1. Hf3GeO8 [P-43m]: PBE0 band gap by PBE0 6.87 eV
2. ZrHf2GeO8 [No. 121]: PBE0 band gap by PBE0 6.78 eV